crystal	space group	case	theory	remark	initial shear modulus [GPa]
HfS2	P-3m1	1T polytype, in shear on (0001) along [1-100], other stresses relaxed	r2SCAN+rVV10	the indices depend on the axes' setting, which may be turned 180° about c from the usual one	10.3